crystal  space group  method  remark  magnetization M [Bohr magnetons per atom]
Pr2O2Se  P-3m1  r²SCAN  4f moments left out  0.0
ordered BaGa1.5Al0.5  Cm  r²SCAN  -  0.0
Zn4TeCl6  F-43m  r²SCAN  -  0.0
CeRhPt4Si  P4/mmm  GGA-PBEsol  -  0.0